NaCaAg4 in F-43m by DFT (r2SCAN) -> magnetic moment 0.0 μ_B/atom
Pb2PoTe in R-3m by r2SCAN+rVV10 -> magnetic moment 0.0 μ_B/atom
SrNd3Ti4O12 in Pm by DFT (r2SCAN) (remark: 4f moments left out; the magnetic order is undecided) -> magnetic moment 0.1 μ_B/atom
barylite-1O (BaBe2Si2O7) by DFT (r2SCAN) -> magnetic moment 0.0 μ_B/atom